Simulation summary

| formula | symmetry | functional | formation energy [eV per atom] | experiment |
|---|---|---|---|---|
| Rb<sub>4</sub>KMg<sub>3</sub>F<sub>12</sub> | Im-3m | r2SCAN | -3.19 | - |
| V<sub>2</sub>CrAl | P4/mmm | r2SCAN | -0.13 | - |
| KAsOF<sub>4</sub> | P2<sub>1</sub>/c | r2SCAN | -2.44 | - |
| RbSO3F | Pnma | r2SCAN | -1.98 | - |
| Sr<sub>2</sub>Ca<sub>2</sub>Au<sub>3</sub> | R-3m | r2SCAN | -0.69 | - |
| TaSn<sub>2</sub> | Fddd | r2SCAN | 0.01 | - |
| Sr<sub>3</sub>ZrTi<sub>2</sub>O<sub>9</sub> | P-3m1 | r2SCAN | -3.48 | - |
| Ca<sub>3</sub>Au<sub>3</sub>Ge | C2/m | r2SCAN | -0.77 | - |
| SnBi<sub>2</sub> | C2/m | r2SCAN+rVV10 | 0.07 | - |
| copper selenite | C2/m | r2SCAN+U+rVV10 | -0.83 | CuSeO3 (orthorhombic, Pbca): formation enthalpy -431.5 kJ/mol, or -0.8944 eV/atom (298 K) |
| CaMoNiP<sub>2</sub> | I-4m2 | r2SCAN | -0.81 | - |
| Pd6Al5 | Immm | r2SCAN | -0.82 | - |
| CaZnMn(AsO4)2(OH)·H2O | P1 | r2SCAN+U | -1.79 | - |
| Pd<sub>3</sub>In<sub>2</sub>Sb | Cmcm | r2SCAN | -0.51 | - |
| V<sub>3</sub>SBr<sub>4</sub>Cl<sub>3</sub> | Cm | r2SCAN+U+rVV10 | -1.18 | - |
| C<sub>12</sub>H<sub>8</sub>Br<sub>2</sub>N<sub>2</sub>O<sub>2</sub>Os | Pc | r2SCAN+rVV10 | -0.21 | - |